Within rev-vdW-DF2, the reaction Ru(dmbd)(CO)3* → Ru(CH3C(CH2)C(CH2)CH2)(CO)3* + H* on Al-terminated RuAl(100) precovered with 1.2 dmbd per nm² (1.61 nm² cell, dmbd: 2,3-dimethylbutadiene) (remark: the barrier may be far too high, as the path may not begin at the reactant's lowest pose) is found to have a TS C···H distance (bond cleavage) of 1.70 Å, a magnitude of the imaginary frequency at the transition state in the rigid-slab approximation of 624 cm^-1, a q_Bader(ads) at the TS of -1.69 e and a zero-point energy correction to the forward activation energy of -0.20 eV.

an additional lithium atom in the amorphous GeS2 matrix (net charge +1, mean of the cells) was studied in DFT-r2SCAN (remark: a learned potential made the glass; the guest binds to a flaw of the glass in some cells), where its Bader charge of lithium (Li) at the beginning of the diffusion hop equals 0.91 e, its total magnetization at the starting point of the migration path equals 0.0 μB, its nearest-neighbor distance of Li in the initial state of migration equals 2.49 Å and its E_strain(IS) of the amorphous host, migration equals 0.00 eV.

Within RPBE on rescaled r²SCAN geometries, a free-standing 1.75 nm thick (100) film of CoSi (P2_13) (32 atomic planes, top and bottom both Co/Si-terminated, each 0.87 Å from the next Co/Si layer inward as cut, ordered overlayer of 5.2 H adatoms per nm² on the upper surface) (remark: functionals differ widely on its moments) is found to have a N(EF) per atom of the conductor of 0.458 states/(eV atom).

Within CCSD(T)//ωB97X-D3(BJ), the gas-phase dissociation SbCl3(NMe3) → SbCl2(NMe3) + Cl (remark: not checked against measurements) is found to have a ΔE_diss(0 K) of 3.50 eV.

The band of the symmetric Si-H stretch of SiH3 bonded to Si (one mode per cell) at the reacting site after the step SiH3CH3(g) → SiH3* + CH3* (at the two atoms of one dimer (bare Si and bare Si)) on otherwise H-passivated Si(001)-(2×1) surface (2.4 nm² per periodic cell) was studied in rev-vdW-DF2 (remark: the product may have lower forms), where its harmonic vibrational wavenumber ν̃ equals 2122 cm^-1.

Within DFT-r2SCAN, aluminum substituting for lanthanum paired with silicon substituting for lanthanum in hexagonal La2O3 (charge -1, C1 symmetry, local vibrational mode: the 5th highest of 7, mainly a stretch of O-Al) (remark: the structure may be metastable in r2SCAN) is found to have a fraction of the mode's kinetic energy on one O atom 1.80 Å from the defect Al atom of 0.45, a fraction of the mode's kinetic energy on one O atom 1.82 Å from the defect Al atom of 0.27, a KE(defect Al)/KE(mode) of 0.10, a fraction of the mode's kinetic energy on one O atom 1.77 Å from the defect Al atom of 0.09 and a fraction of the mode's kinetic energy on one O atom 1.79 Å from the defect Al atom of 0.06.

Within LDA on r²SCAN+rVV10 geometries, an antipolar o-ZrO2 (100) film (Pbca, freestanding, 6 cation layers thick) (Miller indices referred to a 10.1 × 5.3 × 5.1 Å cell, 2 HF adsorbed per 27 Å² surface cell on each side) (remark: not checked against measurements; the bare film is only metastable) is found to have a ΔE per adsorbed HF with respect to the clean film (negative when adsorption is favored) of -2.477 eV.

Arsenic substituting for silicon paired with zirconium substituting for silicon in alpha-quartz SiO2 (P3_221) (charge 0, spin 1/2, about C1 symmetry, nucleus: As with 4 O at 1.72 to 1.86 Å, part of the defect and with the most spin) was studied in PBEsol on HSE06 geometries (remark: this charge is never the stable one), where its ⁷⁵As nuclear quadrupole coupling constant equals -94.0 MHz and its spin density integrated over the atom's Voronoi cell equals 0.403 electrons.

antipolar orthorhombic (Pbca) ZrO2 co-doped with 6.25 cat.% Ba and 12.5 cat.% Ta (0 GPa, Zr26Ta4Ba2O64 quasirandom supercell, single configuration) was studied in DFT-PBEsol (remark: not checked against measurements), where its energy relative to the polar o-phase (Pca2_1) equals -12.5 meV per formula unit.

Within LAK with a full core hole on r²SCAN geometries, an O atom (neighbours In at 2.08 Å (which has 5 O), In at 2.10 Å (6 O), In at 2.24 Å (6 O); 2.49 Å from the defect) at an O vacancy (charge 0; the missing O was bonded to 4 In; nearest metals In at 1.9 Å, In at 2.1 Å, In at 2.2 Å, In at 2.6 Å and In at 3.6 Å) in amorphous In-Ga oxide (In:Ga = 2:1) (1 eV broadening, energy scale calibrated to ZnO's measured peak) (remark: not checked against measurements; a learned potential made the glass; it may ionize in a larger cell) is found to have an absolute height of the 1st of 3 peaks in the oxygen K-edge absorption spectrum of 1.19 Mb, a peak absorption cross section at the oxygen K edge (2nd peak out of 3) of 0.57 Mb and an O K-edge absorption cross section at the 3rd of 3 peaks of 0.57 Mb.

An O atom (of a hydroxyl; neighbours Ga at 1.89 Å (which has 4 O), Zn at 2.15 Å (4 O), Zn at 2.15 Å (5 O); H at 0.977 Å; 0.98 Å from the defect) at interstitial H (charge +1; as a hydroxyl; nearest metals Ga at 2.3 Å, Zn at 2.6 Å, Zn at 2.6 Å, Ga at 3.1 Å and Zn at 3.1 Å) in gallium zinc oxide (amorphous, 2 Ga per 1 Zn) was studied in DFT-r2SCAN (remark: not checked against measurements; a learned potential made the glass; without the cell's charged background, about 0.2 eV higher per unit of positive charge; with the core hole its sign may differ), where its O 1s XPS binding energy shift (initial-state approximation) referenced to the mean of all O sites in the defect-free film equals 1.22 eV and its initial-state O 1s core-level shift (CLS) from the same atom's binding energy in the pristine structure equals 1.86 eV.

The recoil ejection of AlF from the surface of initially adsorbate-free Al(111) slab with F added at an areal density of 21.8 nm⁻² (AlF with its shared ligands kicked outward normal to the surface, its Al bonded to 3 surface Al and 5 surface F atoms, its F atoms making 1 bonds to surface Al, Al 1.01 Å under the uppermost atom, 0.83 nm², 0 K, one run at 12.74 eV recoil, fragment being the kicked atoms carrying any ligands that held on, minus any that split away) was studied in r²SCAN molecular dynamics, where its kinetic energy associated with the fragment's normal velocity at 85.7 fs equals 1.25 eV, its kinetic energy associated with the fragment's normal velocity at 111.96 fs equals 0.71 eV, its kinetic energy associated with the fragment's normal velocity at 137.9 fs equals 1.23 eV, its kinetic energy associated with the fragment's normal velocity at 163.4 fs equals 0.73 eV and its kinetic energy associated with the fragment's normal velocity at 187.22 fs equals 0.55 eV.

gaseous Ni(dmae)2⁻ (doublet, anion of: bis(2-dimethylaminoethoxo)nickel) was studied in ωB97X-D3(BJ), where its distance from central Ni to ligand O equals 2.024 Å, its distance from central Ni to ligand N equals 2.138 Å, its θ(N–Ni–N) equals 180 degrees, its θ_min(N–Ni–O) equals 85 degrees, its widest angle at nickel between Ni–N and Ni–O bonds equals 95 degrees and its θ(O–Ni–O) equals 175 degrees.

the transition state of the gas-phase protolysis AlH(CH3CH(CH3)O)(CH3) + H2 → AlH2(CH3CH(CH3)O) + CH4 (singlet path) was studied in ωB97X-D3(BJ), where its imaginary frequency ν‡ (absolute value) equals 1453 cm^-1, its Al···H separation in the additional bonding contact between the reactants equals 1.66 Å, its MBO of the extra Al–H bond between the two reactants equals 0.31 and its q_Hirshfeld (first reactant fragment) equals 0.02 e.

Within HSE06 on r²SCAN+rVV10 geometries, Ba/Ta co-doped tetragonal ZrO2 (P42/nmc) with 3.12% Ba and 6.25% Ta on the cation sites (0 GPa, Zr29Ta2BaO64 quasirandom supercell, single configuration) (remark: not checked against measurements) is found to have a calculated energy band gap (counting any defect levels) of 5.32 eV.

Within PBE0-D3(BJ) on r²SCAN+rVV10 geometries, the reaction Si-C + H2S → Si-SH + H-C of one molecule with one Si-C bond in silicon oxycarbide (amorphous, 9 at% C, 0 at% H, model formula Si42C10O64) (scission of one typical 1.93 Å bond, first shell of attacked Si: 2 O + 2 C, of departing C: 4 Si, Si–C–Si angles involving this bond 108°, 111° and 127°) (remark: the glass is a bond-switching model) is found to have a calculated gamma-point energy gap of the simulation cell before exposure to the molecule of 7.16 eV, a calculated reactant-state energy gap of the cell at the Gamma point (molecule alongside) of 5.99 eV, a calculated transition-state band gap at Γ of 5.50 eV and a calculated Γ-point band gap of the product supercell of 6.26 eV.